{"formula": "Cu3Au", "sg": "Pmmn", "xc": "r2SCAN", "color coordinate L*": 85, "colour parameter a*": -1, "b*": 6, "colour coordinate C* (CIELAB)": 6}